First-principles data

Mg3MnTe4 (space group P-4m2), neutral Mg self-interstitial, 32-atom host supercell by DFT (PBE) -> computed largest eigenvalue gap in the neighborhood of the Fermi level 0.818 eV, computed ε(lowest unoccupied) − ε(highest occupied) 0.130 eV
Cs3Bi2AsF18 (space group P-3) by PBEsol+D3(BJ) (remark: doubtful: it includes the strain energy of another functional's geometry) -> mixing energy relative to CsAsF6 and CsBiF6 in the R-3 structure 3.433 meV/atom
PdNiSi (space group P-62m), (10-10) surface, 15.8 Å film by DFT (PBEsol) -> γ_surf 2.06 J/m^2
Re2WO9 (space group P-3m1) by DFT-LDA (remark: doubtful) -> average nearest-neighbor distance ⟨d_NN⟩ 1.875 Å, lattice parameter a 5.320 Å, lattice constant c 6.523 Å, average bond length from Re to its 6 closest atoms 1.874 Å